Simulation summary

Formula & Symmetry & Theory & Remark & Shear modulus (Hill average) [GPa] & Young's modulus (Hill average) [GPa] & Elastic constant C11 [GPa] & Elastic constant C12 [GPa] & Elastic constant C13 [GPa] & Elastic constant C33 [GPa] \\
\hline
AlAu₂Cd & P4/mmm & MACE-MPA-0 (machine-learned potential) & doubtful: it relaxed to a cell whose proportions differ from the given one's by over 8% & 10.74 & 31.11 & 125.5 & 75.90 & 100.9 & 107.1 \\